Relaxed structures from a DFT study of a Ga vacancy near the interface of pseudomorphic Al0.25Ga0.75N on GaN(0001)

They can include metastable forms and reference structures, such as a clean host or a free molecule. Learned potentials proposed many of the starting structures, and made any amorphous part.

A periodic cell (Al20Ga139N160, charge -3), relaxed in HSE06:
319
Lattice="12.7344 0 0 0 11.0283 0 0 0 25.7721" pbc="T T T"
N 3.182 1.784 0.707
N 6.368 1.839 0.727
N 9.55 1.837 0.683
N 12.731 1.839 0.727
N 1.552 4.614 0.735
N 4.813 4.614 0.735
N 7.963 4.594 0.726
N 11.136 4.594 0.726
N 3.182 7.355 0.721
N 6.374 7.356 0.677
N 9.55 7.355 0.721
N 12.725 7.356 0.678
N 1.587 10.098 0.724
N 4.778 10.097 0.724
N 7.963 10.11 0.726
N 11.136 10.11 0.726
Ga 3.182 3.67 1.195
Ga 1.595 0.912 1.331
Ga 4.77 0.912 1.331
Ga 7.959 0.924 1.329
Ga 11.139 0.924 1.329
Ga 0.001 3.681 1.339
Ga 6.364 3.681 1.339
Ga 9.549 3.672 1.329
Ga 1.583 6.433 1.321
Ga 4.781 6.433 1.321
Ga 7.952 6.433 1.325
Ga 11.146 6.433 1.325
Ga 3.182 9.186 1.335
Ga 6.367 9.182 1.326
Ga 9.549 9.189 1.342
Ga 12.731 9.182 1.326
N 1.585 0.915 3.307
N 4.779 0.915 3.307
N 7.962 0.918 3.302
N 11.137 0.918 3.302
N 3.182 3.673 3.256
N 6.372 3.673 3.313
N 9.549 3.673 3.302
N 12.727 3.673 3.313
N 1.588 6.441 3.302
N 4.777 6.441 3.302
N 7.957 6.434 3.299
N 11.142 6.434 3.299
N 3.182 9.192 3.307
N 6.369 9.187 3.3
N 9.549 9.189 3.308
N 12.73 9.187 3.3
Ga 6.367 1.837 3.922
Ga 9.55 1.838 3.926
Ga 12.733 1.837 3.922
Ga 3.182 1.85 3.897
Ga 1.603 4.59 3.892
Ga 4.762 4.59 3.892
Ga 7.957 4.595 3.922
Ga 11.142 4.595 3.922
Ga 9.55 7.349 3.922
Ga 0 7.351 3.924
Ga 3.182 7.352 3.918
Ga 6.365 7.351 3.924
Ga 1.59 10.109 3.921
Ga 4.775 10.109 3.921
Ga 7.957 10.109 3.922
Ga 11.142 10.109 3.922
N 3.182 1.839 5.877
N 6.368 1.837 5.89
N 9.55 1.838 5.892
N 12.731 1.837 5.89
N 1.592 4.595 5.875
N 4.773 4.595 5.875
N 7.959 4.596 5.889
N 11.14 4.596 5.889
N 3.182 7.353 5.887
N 6.368 7.353 5.89
N 9.55 7.353 5.889
N 12.731 7.353 5.89
N 1.59 10.108 5.889
N 4.775 10.108 5.889
N 7.958 10.11 5.889
N 11.141 10.11 5.889
Ga 1.593 0.921 6.508
Ga 4.771 0.921 6.508
Ga 7.957 0.919 6.517
Ga 11.142 0.919 6.517
Ga 0.002 3.678 6.508
Ga 3.182 3.677 6.503
Ga 6.362 3.678 6.508
Ga 9.549 3.677 6.517
Ga 1.591 6.429 6.507
Ga 4.773 6.429 6.507
Ga 7.958 6.433 6.516
Ga 11.141 6.433 6.516
Ga -0.001 9.19 6.516
Ga 3.182 9.189 6.515
Ga 6.365 9.19 6.516
Ga 9.549 9.19 6.517
N 1.591 0.92 8.471
N 4.774 0.92 8.471
N 7.958 0.919 8.476
N 11.141 0.919 8.476
N 3.182 3.677 8.468
N 6.366 3.678 8.474
N 9.549 3.677 8.476
N 12.733 3.678 8.474
N 1.59 6.433 8.47
N 4.774 6.433 8.47
N 7.958 6.434 8.476
N 11.14 6.434 8.476
N 3.182 9.191 8.477
N 6.367 9.191 8.476
N 9.549 9.191 8.479
N 12.732 9.191 8.476
Ga 0 1.838 9.108
Ga 3.182 1.84 9.104
Ga 6.365 1.838 9.108
Ga 9.55 1.839 9.11
Ga 1.593 4.596 9.107
Ga 4.772 4.596 9.107
Ga 7.958 4.596 9.111
Ga 11.141 4.596 9.111
Ga 0 7.352 9.108
Ga 3.182 7.35 9.107
Ga 6.365 7.352 9.108
Ga 9.55 7.352 9.114
Ga 1.589 10.112 9.109
Ga 4.775 10.112 9.109
Ga 7.957 10.11 9.113
Ga 11.142 10.11 9.113
N 3.182 1.84 11.056
N 6.367 1.837 11.063
N 9.55 1.84 11.061
N 12.733 1.837 11.063
N 1.593 4.598 11.061
N 4.772 4.598 11.061
N 7.961 4.598 11.065
N 11.139 4.598 11.065
N 3.182 7.35 11.062
N 6.366 7.354 11.06
N 9.55 7.351 11.068
N 12.733 7.354 11.06
N 1.587 10.112 11.063
N 4.777 10.112 11.063
N 7.956 10.112 11.068
N 11.143 10.111 11.067
Ga 1.593 0.922 11.709
Ga 4.772 0.922 11.709
Ga 7.96 0.922 11.712
Ga 11.139 0.921 11.712
Ga -0.001 3.678 11.698
Ga 3.182 3.676 11.708
Ga 6.365 3.678 11.698
Ga 9.549 3.676 11.713
Ga 1.589 6.436 11.711
Ga 4.776 6.436 11.711
Ga 7.955 6.436 11.713
Ga 11.143 6.436 11.713
Ga -0.001 9.189 11.712
Ga 3.182 9.192 11.697
Ga 6.365 9.189 11.712
Ga 9.549 9.191 11.704
N 6.366 3.679 13.636
N 12.732 3.679 13.636
N 3.182 9.193 13.634
N 9.549 9.191 13.645
N 1.621 0.939 13.659
N 4.744 0.938 13.659
N 7.989 0.937 13.663
N 11.11 0.937 13.663
N 3.182 3.644 13.656
N 9.549 3.643 13.664
N 1.56 6.454 13.66
N 4.805 6.454 13.66
N 7.928 6.453 13.665
N 11.171 6.453 13.665
N 6.367 9.157 13.664
N 12.732 9.157 13.664
Al 3.182 1.842 14.278
Ga 6.366 1.843 14.293
Al 9.55 1.84 14.283
Ga 12.733 1.843 14.293
Ga 1.59 4.596 14.297
Ga 4.774 4.596 14.297
Ga 7.955 4.596 14.298
Ga 11.144 4.596 14.298
Al -0.001 7.354 14.283
Ga 3.182 7.358 14.297
Al 6.365 7.354 14.283
Ga 9.55 7.355 14.303
Ga 1.593 10.11 14.296
Ga 4.771 10.11 14.296
Ga 7.959 10.11 14.301
Ga 11.14 10.11 14.301
N 3.183 1.842 16.155
N 9.55 1.841 16.166
N 6.37 1.876 16.229
N 12.73 1.876 16.229
N 1.56 4.581 16.231
N 4.805 4.581 16.231
N 7.929 4.581 16.238
N 11.17 4.581 16.238
N 3.182 7.395 16.232
N 6.368 7.356 16.164
N 9.55 7.388 16.247
N 12.731 7.356 16.164
N 1.621 10.093 16.235
N 4.744 10.093 16.235
N 7.988 10.094 16.244
N 11.111 10.094 16.244
Ga 1.599 0.929 16.861
Ga 4.766 0.929 16.861
Ga 7.963 0.929 16.867
Ga 11.136 0.929 16.867
Al 0.003 3.679 16.858
Ga 3.182 3.671 16.882
Al 6.362 3.679 16.858
Ga 9.549 3.671 16.871
Ga 1.586 6.439 16.87
Ga 4.778 6.439 16.87
Ga 7.946 6.438 16.871
Ga 11.153 6.438 16.871
Ga 0.004 9.183 16.871
Al 3.182 9.195 16.864
Ga 6.361 9.182 16.871
Al 9.549 9.191 16.862
N 6.371 3.67 18.722
N 12.728 3.67 18.722
N 3.182 9.207 18.742
N 9.549 9.188 18.744
N 1.609 0.942 18.784
N 4.755 0.942 18.784
N 7.993 0.937 18.809
N 11.105 0.937 18.809
N 3.182 3.64 18.799
N 9.549 3.64 18.809
N 7.923 6.45 18.813
N 1.563 6.467 18.792
N 4.801 6.467 18.792
N 11.176 6.45 18.813
N -0.001 9.157 18.81
N 6.365 9.157 18.81
Al 9.55 1.841 19.425
Ga 0.008 1.857 19.429
Ga 6.356 1.857 19.428
Ga 7.933 4.581 19.441
Ga 11.166 4.582 19.441
Al 0.012 7.349 19.436
Al 6.353 7.349 19.436
Ga 3.182 7.365 19.43
Ga 9.55 7.354 19.433
Ga 1.603 10.128 19.447
Ga 4.762 10.127 19.447
Ga 7.961 10.106 19.429
Ga 11.138 10.106 19.429
Al 3.183 1.846 19.462
Ga 1.599 4.585 19.495
Ga 4.765 4.585 19.495
N 3.183 1.643 21.237
N 9.55 1.833 21.31
N 1.377 4.68 21.326
N 4.987 4.681 21.326
N 6.391 7.386 21.312
N 12.709 7.386 21.312
N 6.378 1.875 21.376
N 12.721 1.875 21.376
N 7.962 4.565 21.386
N 11.137 4.566 21.386
N 3.182 7.407 21.375
N 9.55 7.389 21.383
N 1.597 10.074 21.39
N 4.768 10.073 21.39
N 8.001 10.1 21.381
N 11.098 10.1 21.381
Ga 7.957 0.932 21.978
Ga 11.142 0.932 21.978
Ga 1.638 0.966 21.971
Ga 4.727 0.965 21.971
Al 0.022 3.697 21.968
Al 6.342 3.697 21.968
Ga 9.549 3.663 21.986
Ga 1.589 6.403 21.96
Ga 4.775 6.403 21.96
Ga 7.936 6.425 21.968
Ga 11.162 6.426 21.968
Al 3.182 9.2 21.973
Ga 6.371 9.185 21.981
Al 9.549 9.19 21.979
Ga 12.728 9.185 21.981
N 1.617 0.933 23.95
N 4.748 0.933 23.95
N 7.994 0.939 23.946
N 11.105 0.939 23.945
N 6.38 3.674 23.879
N 12.718 3.674 23.879
N 1.552 6.469 23.939
N 4.813 6.469 23.939
N 7.925 6.451 23.941
N 11.174 6.451 23.941
N 3.182 9.195 23.88
N 6.375 9.153 23.95
N 9.549 9.19 23.88
N 12.724 9.153 23.95
N 9.549 3.632 23.953
N 3.182 3.631 24.224
Al 9.55 1.838 24.543
Ga 0.011 1.851 24.523
Al 3.183 1.86 24.53
Ga 6.354 1.851 24.523
Ga 1.618 4.58 24.472
Ga 4.747 4.58 24.472
Ga 7.947 4.587 24.527
Ga 11.152 4.588 24.527
Al 0.004 7.349 24.534
Ga 3.182 7.35 24.513
Al 6.361 7.349 24.534
Ga 9.55 7.352 24.522
Ga 1.594 10.114 24.521
Ga 4.771 10.113 24.521
Ga 7.961 10.11 24.53
Ga 11.138 10.11 24.53

A periodic cell (Al40Ga279N320, charge +4, net moment 1 μB), relaxed in HSE06:
639
Lattice="12.7344 11.0283 0 -12.7344 11.0283 0 0 0 25.7721" pbc="T T T"
N -9.566 12.906 0.556
N -0.015 1.847 0.72
N -4.789 4.603 0.711
N -1.607 4.604 0.722
N 1.58 4.601 0.67
N 4.774 4.606 0.694
N -6.379 7.366 0.663
N -3.197 7.363 0.712
N -0.014 7.36 0.677
N 3.178 7.363 0.726
N 6.361 7.357 0.661
N -11.147 10.118 0.713
N -7.975 10.127 0.704
N -4.785 10.117 0.706
N -1.604 10.115 0.71
N 1.585 10.113 0.711
N 4.768 10.114 0.711
N 7.957 10.114 0.709
N 11.135 10.113 0.71
N -6.378 12.876 0.71
N -3.195 12.871 0.663
N -0.008 12.874 0.707
N 3.177 12.872 0.664
N 6.36 12.875 0.709
N 9.543 12.874 0.668
N -4.785 15.627 0.704
N -1.596 15.627 0.707
N 1.584 15.629 0.707
N 4.769 15.631 0.707
N -3.189 18.387 0.707
N -0.006 18.388 0.663
N 3.176 18.393 0.706
Ga 3.163 3.68 1.319
Ga -4.793 6.444 1.345
Ga -6.373 9.19 1.347
Ga 6.362 9.202 1.348
Ga -11.148 11.961 1.33
Ga -7.982 11.966 1.327
Ga -1.6 11.956 1.344
Ga 1.591 11.959 1.342
Ga 4.763 11.961 1.343
Ga 7.951 11.957 1.346
Ga -3.178 14.7 1.348
Ga 3.177 14.704 1.341
Ga -4.78 17.475 1.349
Ga -1.591 17.468 1.343
Ga 1.581 17.466 1.343
Ga 4.772 17.468 1.343
Ga -3.205 3.676 1.354
Ga -0.024 3.685 1.363
Ga -1.605 6.449 1.356
Ga 1.573 6.456 1.35
Ga 4.773 6.478 1.372
Ga -9.559 9.188 1.365
Ga -3.191 9.197 1.359
Ga -0.01 9.2 1.351
Ga 3.175 9.214 1.366
Ga 9.542 9.194 1.359
Ga -4.767 11.948 1.351
Ga 11.114 11.949 1.357
Ga -6.35 14.699 1.38
Ga -0.002 14.708 1.354
Ga 6.355 14.71 1.356
Ga -0.014 20.213 1.352
N -3.191 3.679 3.299
N -0.003 3.684 3.297
N 3.178 3.681 3.259
N -4.786 6.442 3.294
N -1.598 6.44 3.3
N 1.584 6.436 3.29
N 4.772 6.438 3.299
N -9.557 9.198 3.3
N -6.377 9.199 3.291
N -3.192 9.197 3.302
N -0.006 9.193 3.297
N 3.178 9.195 3.306
N 6.362 9.191 3.294
N 9.546 9.195 3.301
N -11.139 11.961 3.272
N -7.977 11.963 3.27
N -4.784 11.955 3.293
N -1.602 11.954 3.292
N 1.587 11.953 3.292
N 4.768 11.952 3.292
N 7.956 11.953 3.294
N 11.136 11.954 3.298
N -6.375 14.711 3.303
N -3.191 14.707 3.292
N -0.006 14.709 3.299
N 3.178 14.707 3.291
N 6.361 14.71 3.301
N -4.783 17.466 3.292
N -1.595 17.468 3.291
N 1.585 17.469 3.291
N 4.77 17.47 3.291
N -0.004 20.225 3.295
Ga -0.005 1.843 3.936
Ga -4.784 4.602 3.94
Ga -1.602 4.602 3.943
Ga 1.587 4.601 3.939
Ga 4.766 4.6 3.942
Ga -6.376 7.358 3.941
Ga -3.194 7.358 3.942
Ga -0.009 7.359 3.945
Ga 3.174 7.36 3.945
Ga 6.367 7.361 3.949
Ga -11.148 10.118 3.936
Ga -7.966 10.119 3.935
Ga -4.783 10.114 3.941
Ga -1.598 10.116 3.94
Ga 1.584 10.118 3.941
Ga 4.771 10.117 3.941
Ga 7.954 10.116 3.94
Ga 11.137 10.113 3.943
Ga -9.558 12.876 3.94
Ga -6.376 12.867 3.939
Ga -3.188 12.871 3.943
Ga -0.005 12.87 3.936
Ga 3.178 12.872 3.939
Ga 6.36 12.871 3.938
Ga 9.542 12.872 3.946
Ga -4.775 15.631 3.945
Ga -1.595 15.629 3.937
Ga 1.588 15.628 3.935
Ga 4.768 15.629 3.936
Ga -3.186 18.385 3.939
Ga -0.003 18.384 3.942
Ga 3.178 18.383 3.939
N -0.001 1.842 5.885
N -4.779 4.6 5.889
N -1.593 4.597 5.891
N 1.591 4.596 5.886
N 4.768 4.596 5.886
N -6.372 7.359 5.889
N -3.188 7.355 5.89
N -0.002 7.353 5.892
N 3.179 7.353 5.891
N 6.363 7.354 5.893
N -11.146 10.118 5.885
N -7.964 10.119 5.884
N -4.781 10.114 5.889
N -1.596 10.112 5.889
N 1.588 10.112 5.89
N 4.772 10.112 5.889
N 7.955 10.112 5.889
N 11.14 10.113 5.891
N -9.555 12.874 5.885
N -6.375 12.869 5.886
N -3.189 12.869 5.89
N -0.004 12.869 5.887
N 3.18 12.869 5.888
N 6.364 12.869 5.888
N 9.548 12.869 5.893
N -4.781 15.626 5.89
N -1.597 15.627 5.886
N 1.588 15.628 5.886
N 4.771 15.628 5.886
N -3.188 18.383 5.888
N -0.003 18.386 5.889
N 3.18 18.387 5.888
Ga -3.188 3.68 6.53
Ga -0.003 3.679 6.532
Ga 3.179 3.68 6.537
Ga -4.78 6.437 6.529
Ga -1.596 6.436 6.53
Ga 1.588 6.435 6.533
Ga 4.771 6.436 6.532
Ga -9.555 9.195 6.529
Ga -6.373 9.195 6.529
Ga -3.187 9.193 6.53
Ga -0.003 9.194 6.53
Ga 3.18 9.195 6.53
Ga 6.363 9.195 6.53
Ga 9.547 9.193 6.529
Ga -1.594 11.95 6.528
Ga -11.146 11.952 6.532
Ga -7.965 11.952 6.533
Ga -4.78 11.95 6.53
Ga 1.588 11.951 6.527
Ga 4.772 11.951 6.527
Ga 7.954 11.95 6.529
Ga 11.14 11.951 6.53
Ga -6.372 14.707 6.532
Ga -3.186 14.707 6.529
Ga -0.003 14.707 6.526
Ga 3.18 14.708 6.526
Ga 6.363 14.708 6.527
Ga -4.778 17.465 6.531
Ga -1.595 17.464 6.527
Ga 1.589 17.464 6.527
Ga 4.771 17.464 6.527
Ga -0.002 20.223 6.529
N -3.184 3.678 8.482
N 0.001 3.676 8.489
N 3.182 3.676 8.489
N -4.777 6.435 8.482
N -1.593 6.434 8.482
N 1.591 6.431 8.486
N 4.773 6.431 8.485
N -9.553 9.195 8.486
N -6.371 9.194 8.482
N -3.185 9.191 8.484
N -0.001 9.19 8.482
N 3.182 9.19 8.484
N 6.365 9.191 8.482
N 9.55 9.192 8.483
N -4.78 11.949 8.483
N -1.593 11.947 8.48
N 1.59 11.947 8.48
N 4.774 11.947 8.48
N 7.958 11.948 8.481
N -11.142 11.951 8.486
N -7.963 11.95 8.486
N 11.144 11.95 8.484
N -6.371 14.705 8.488
N -3.185 14.705 8.48
N -0.001 14.705 8.48
N 3.182 14.705 8.478
N 6.366 14.705 8.482
N -4.777 17.462 8.482
N -1.593 17.463 8.479
N 1.591 17.463 8.479
N 4.774 17.463 8.479
N 0.001 20.222 8.482
Ga 0 1.837 9.125
Ga -4.777 4.596 9.117
Ga -1.595 4.597 9.119
Ga 1.592 4.596 9.127
Ga 4.772 4.596 9.126
Ga -6.369 7.352 9.113
Ga -3.185 7.351 9.118
Ga -0.002 7.353 9.117
Ga 3.182 7.353 9.119
Ga 6.366 7.354 9.115
Ga -11.145 10.113 9.122
Ga -7.959 10.112 9.122
Ga -4.777 10.11 9.116
Ga -1.591 10.11 9.117
Ga 1.589 10.111 9.118
Ga 4.774 10.111 9.117
Ga 7.956 10.111 9.117
Ga 11.142 10.111 9.116
Ga -9.553 12.867 9.126
Ga -6.37 12.865 9.123
Ga -3.183 12.867 9.113
Ga 0 12.865 9.115
Ga 3.182 12.867 9.113
Ga 6.365 12.866 9.116
Ga 9.549 12.868 9.115
Ga -4.774 15.625 9.116
Ga -1.592 15.625 9.114
Ga 1.592 15.624 9.114
Ga 4.773 15.624 9.114
Ga -3.184 18.38 9.116
Ga 0 18.381 9.112
Ga 3.182 18.379 9.114
N 0.004 1.833 11.088
N -4.772 4.595 11.074
N -1.593 4.596 11.078
N 1.598 4.593 11.09
N 4.77 4.593 11.089
N -6.366 7.35 11.068
N -3.181 7.347 11.076
N 0.001 7.349 11.073
N 3.183 7.349 11.077
N 6.367 7.351 11.07
N -11.144 10.115 11.086
N -7.956 10.113 11.085
N -4.775 10.107 11.074
N -1.587 10.107 11.075
N 1.59 10.108 11.076
N 4.777 10.109 11.074
N 7.957 10.11 11.073
N 11.145 10.11 11.074
N -9.55 12.865 11.089
N -6.37 12.86 11.086
N -3.181 12.864 11.067
N 0.002 12.861 11.072
N 3.184 12.864 11.067
N 6.367 12.862 11.073
N 9.552 12.866 11.07
N -4.771 15.623 11.074
N -1.592 15.623 11.071
N 1.595 15.623 11.071
N 4.774 15.623 11.072
N -3.182 18.377 11.073
N 0.001 18.379 11.067
N 3.184 18.376 11.072
Ga -3.184 3.673 11.709
Ga -0.003 3.677 11.699
Ga 3.185 3.67 11.727
Ga -4.775 6.431 11.706
Ga -1.588 6.433 11.712
Ga 1.59 6.437 11.71
Ga 4.778 6.439 11.708
Ga -9.55 9.184 11.693
Ga -6.362 9.183 11.703
Ga -3.179 9.187 11.696
Ga 0.002 9.186 11.711
Ga 3.184 9.191 11.698
Ga 6.367 9.189 11.706
Ga 9.549 9.189 11.694
Ga -11.138 11.949 11.726
Ga -7.962 11.948 11.723
Ga -4.767 11.944 11.703
Ga -1.589 11.945 11.705
Ga 1.595 11.946 11.706
Ga 4.773 11.947 11.706
Ga 7.959 11.948 11.706
Ga 11.137 11.946 11.706
Ga -6.362 14.705 11.694
Ga -3.179 14.7 11.703
Ga 0.003 14.701 11.692
Ga 3.185 14.699 11.704
Ga 6.367 14.702 11.694
Ga -4.775 17.463 11.704
Ga -1.589 17.46 11.703
Ga 1.59 17.458 11.703
Ga 4.779 17.458 11.704
Ga -0.003 20.212 11.703
N -9.549 9.181 13.648
N -3.177 9.184 13.649
N 9.552 9.188 13.646
N -6.358 14.704 13.649
N 0.004 14.699 13.644
N 6.37 14.7 13.646
N -3.179 3.639 13.676
N 3.187 3.632 13.716
N 0 3.676 13.656
N -4.8 6.445 13.671
N -1.556 6.446 13.681
N 1.565 6.449 13.678
N 4.807 6.454 13.676
N -6.359 9.148 13.67
N 0.005 9.149 13.677
N 3.185 9.185 13.652
N 6.369 9.155 13.67
N -11.105 11.966 13.715
N -7.991 11.964 13.711
N -4.735 11.957 13.669
N -1.615 11.958 13.67
N 1.625 11.959 13.67
N 4.747 11.96 13.67
N 7.99 11.962 13.67
N 11.112 11.961 13.675
N -3.177 14.664 13.668
N 3.187 14.665 13.668
N -4.802 17.478 13.669
N -1.56 17.474 13.668
N 1.564 17.473 13.668
N 4.809 17.473 13.669
N -0.002 20.178 13.67
Ga -0.015 1.843 14.274
Ga -4.777 4.589 14.279
Ga -1.593 4.593 14.289
Ga 1.581 4.602 14.275
Ga 4.795 4.604 14.267
Al -6.362 7.341 14.263
Ga -3.18 7.348 14.281
Al 0.004 7.35 14.277
Ga 3.183 7.355 14.286
Al 6.375 7.356 14.263
Ga -11.143 10.087 14.266
Ga -7.953 10.085 14.264
Ga -4.764 10.1 14.275
Ga -1.586 10.103 14.281
Ga 1.596 10.106 14.284
Ga 4.776 10.107 14.28
Ga 7.961 10.108 14.277
Ga 11.139 10.103 14.276
Al -9.547 12.862 14.311
Ga -6.344 12.868 14.261
Al -3.171 12.861 14.261
Ga 0.007 12.863 14.277
Al 3.186 12.862 14.265
Ga 6.366 12.864 14.278
Al 9.546 12.864 14.265
Ga -4.761 15.624 14.272
Ga -1.582 15.617 14.275
Ga 1.594 15.615 14.276
Ga 4.779 15.615 14.277
Ga -3.179 18.38 14.276
Al 0.001 18.37 14.262
Ga 3.186 18.367 14.275
N -4.802 4.57 16.242
N 4.833 4.591 16.24
N -6.36 7.337 16.165
N 0.01 7.342 16.186
N -3.177 7.378 16.245
N 6.379 7.356 16.164
N -11.115 10.065 16.238
N -7.977 10.061 16.235
N -4.736 10.082 16.242
N -1.613 10.082 16.246
N 1.625 10.085 16.248
N 4.746 10.085 16.244
N 7.993 10.091 16.24
N 11.114 10.087 16.243
N -6.334 12.899 16.231
N -3.166 12.86 16.163
N 0.009 12.895 16.239
N 3.186 12.86 16.165
N 6.366 12.896 16.24
N 9.546 12.864 16.167
N -4.789 15.605 16.236
N -1.552 15.599 16.237
N 1.567 15.599 16.238
N 4.808 15.599 16.239
N -3.177 18.412 16.239
N 0.003 18.368 16.163
N 3.187 18.405 16.239
N -0.019 1.878 16.251
N -1.554 4.571 16.26
N 1.554 4.583 16.251
N 3.18 7.378 16.258
N -9.544 12.861 16.317
Ga -3.187 3.664 16.837
Ga 3.196 3.756 16.773
Ga -4.775 6.425 16.835
Ga -1.583 6.435 16.845
Ga 4.799 6.462 16.828
Al -9.547 9.167 16.825
Ga -6.344 9.154 16.829
Al -3.171 9.18 16.833
Ga 0.008 9.178 16.846
Al 3.186 9.19 16.84
Ga 6.372 9.188 16.835
Al 9.548 9.184 16.83
Ga -11.214 11.898 16.777
Ga -7.873 11.896 16.769
Ga -4.732 11.938 16.827
Ga -1.581 11.943 16.834
Ga 1.605 11.946 16.837
Ga 4.768 11.948 16.836
Ga 7.958 11.948 16.834
Ga 11.11 11.941 16.833
Al -6.337 14.705 16.814
Ga -3.166 14.691 16.829
Al 0.009 14.696 16.83
Ga 3.187 14.688 16.835
Al 6.367 14.698 16.832
Ga -4.772 17.465 16.831
Ga -1.583 17.454 16.831
Ga 1.589 17.451 16.832
Ga 4.786 17.451 16.833
Ga -0.014 20.185 16.83
Al -0.001 3.679 16.851
Ga 1.585 6.438 16.863
N -9.547 9.187 18.73
N -3.174 9.18 18.733
N 3.185 9.176 18.74
N 9.55 9.185 18.729
Al -9.536 12.852 18.745
N -6.343 14.693 18.714
N 0.009 14.696 18.727
N 6.369 14.7 18.729
N -3.176 3.635 18.803
N 0.03 3.672 18.777
N 3.216 3.651 18.799
N -4.801 6.445 18.799
N -1.55 6.443 18.812
N 4.817 6.457 18.794
N -6.358 9.143 18.799
N 0.012 9.127 18.813
N 6.37 9.153 18.799
N -7.953 11.943 18.787
N -11.128 11.951 18.797
N -4.727 11.956 18.797
N -1.61 11.951 18.798
N 1.629 11.955 18.801
N 4.743 11.959 18.799
N 7.989 11.964 18.797
N 11.105 11.96 18.803
N -3.17 14.658 18.795
N 3.187 14.66 18.797
N -4.802 17.474 18.799
N -1.557 17.474 18.795
N 1.564 17.475 18.796
N 4.81 17.475 18.797
N 0 20.175 18.8
N 1.576 6.397 18.864
Ga 4.822 4.599 19.342
Ga -0.023 1.835 19.381
Ga 1.629 4.539 19.433
Ga -4.785 4.586 19.395
Ga -1.593 4.593 19.399
Al -6.362 7.335 19.389
Al 0.008 7.332 19.417
Ga -3.181 7.351 19.4
Ga 3.195 7.357 19.404
Al 6.382 7.359 19.391
Ga -11.137 10.079 19.371
Ga -7.955 10.076 19.367
Ga -4.754 10.092 19.388
Ga -1.586 10.093 19.397
Ga 1.602 10.101 19.403
Ga 4.771 10.105 19.398
Ga 7.965 10.107 19.394
Ga 11.128 10.094 19.389
Ga -6.332 12.873 19.36
Al -3.159 12.859 19.386
Ga 0.011 12.867 19.396
Al 3.185 12.861 19.398
Ga 6.361 12.871 19.396
Al 9.537 12.865 19.392
Ga -4.752 15.619 19.385
Ga -1.569 15.613 19.39
Ga 1.592 15.61 19.395
Ga 4.782 15.61 19.396
Ga -3.176 18.383 19.393
Al 0.003 18.364 19.388
Ga 3.186 18.368 19.394
N 5.051 4.712 21.275
N -6.369 7.338 21.285
N 0.02 7.31 21.314
N 6.386 7.368 21.29
N -11.112 10.087 21.345
N -7.995 10.086 21.343
N -6.342 12.907 21.34
N -3.159 12.864 21.283
N 3.181 12.864 21.291
N 9.527 12.874 21.287
N 0.002 18.364 21.283
N -0.044 1.868 21.356
N -4.815 4.576 21.358
N -1.562 4.577 21.363
N -3.182 7.383 21.364
N 3.184 7.381 21.378
N -4.741 10.085 21.358
N -1.617 10.077 21.361
N 1.623 10.082 21.366
N 4.742 10.089 21.362
N 7.995 10.098 21.358
N 11.106 10.083 21.359
N 0.008 12.9 21.359
N 6.357 12.906 21.358
N -4.772 15.602 21.356
N -1.544 15.601 21.354
N 1.565 15.603 21.357
N 4.803 15.606 21.357
N -3.177 18.415 21.358
N 3.183 18.426 21.357
N 1.667 4.442 21.569
Al -0.112 3.631 22.024
Ga -3.215 3.67 21.97
Ga -4.781 6.426 21.968
Ga -1.594 6.44 21.983
Ga 1.606 6.49 22.039
Ga 4.798 6.507 21.968
Ga -6.327 9.127 21.965
Al -9.555 9.174 21.975
Al -3.172 9.18 21.968
Ga 0.005 9.18 21.971
Al 3.184 9.209 21.974
Ga 6.372 9.208 21.962
Al 9.537 9.182 21.965
Ga -4.687 11.932 21.964
Ga -1.572 11.941 21.964
Ga 11.04 11.924 21.973
Ga 1.603 11.951 21.967
Ga 4.76 11.956 21.966
Ga 7.939 11.955 21.966
Al -6.286 14.69 21.972
Ga -3.144 14.691 21.957
Al 0.013 14.699 21.964
Ga 3.183 14.691 21.965
Al 6.355 14.704 21.965
Ga -4.768 17.47 21.959
Ga -1.586 17.451 21.963
Ga 1.589 17.452 21.964
Ga 4.776 17.454 21.965
Ga -0.045 20.151 21.967
Ga -11.473 11.769 22.07
Ga -7.639 11.773 22.055
N 2.523 3.528 22.181
N 2.704 3.556 23.431
N -3.217 3.64 23.922
N -0.09 3.672 23.885
N -4.821 6.461 23.922
N -1.572 6.462 23.934
N 4.809 6.497 23.92
N -9.562 9.197 23.858
N -6.38 9.163 23.914
N -3.194 9.199 23.86
N -0.012 9.166 23.925
N 3.18 9.197 23.866
N 6.366 9.177 23.917
N 9.542 9.192 23.858
N -11.164 11.938 23.913
N -8.005 11.99 23.883
N -4.754 11.976 23.915
N -1.632 11.971 23.918
N 1.622 11.97 23.922
N 4.733 11.974 23.921
N 7.98 11.974 23.92
N 11.083 11.963 23.921
N -6.36 14.701 23.854
N -3.173 14.66 23.914
N 0.001 14.704 23.857
N 3.178 14.668 23.92
N 6.352 14.709 23.858
N -4.817 17.484 23.92
N -1.563 17.479 23.918
N 1.552 17.484 23.919
N 4.802 17.487 23.919
N -0.014 20.173 23.916
N 1.537 6.508 23.959
Ga -4.812 4.599 24.537
Ga 1.415 4.69 24.536
Al -6.378 7.349 24.543
Ga -3.205 7.37 24.539
Al 6.401 7.415 24.546
Ga -4.772 10.107 24.538
Ga -1.606 10.119 24.536
Ga 1.588 10.122 24.537
Ga 4.765 10.127 24.537
Ga 7.963 10.125 24.535
Ga 11.119 10.099 24.541
Al -9.599 12.801 24.451
Al -3.175 12.867 24.544
Ga 0 12.875 24.532
Al 3.177 12.873 24.541
Ga 6.353 12.88 24.534
Al 9.52 12.874 24.549
Ga -4.707 15.641 24.54
Ga -1.57 15.621 24.534
Ga 1.587 15.618 24.531
Ga 4.768 15.621 24.532
Ga -3.177 18.393 24.534
Al -0.007 18.367 24.543
Ga 3.177 18.369 24.534
Ga -0.073 1.851 24.578
Ga -1.669 4.616 24.56
Ga 5.085 4.79 24.63
Al -0.042 7.396 24.564
Ga 3.172 7.4 24.572
Ga -11.158 10.049 24.564
Ga -7.979 10.067 24.554
Ga -6.344 12.882 24.566
